Simulation summary

molybdenum aluminum silicide (MoAlSi) (No. 153) was studied in DFT (r2SCAN), where its mean interband ε2 from 800 to 2500 nm equals 14.
Cs3SrNi2F9 (P-3m1) was studied in r2SCAN+U, where its mean spins with what they induce (Ni) equals 2 μB.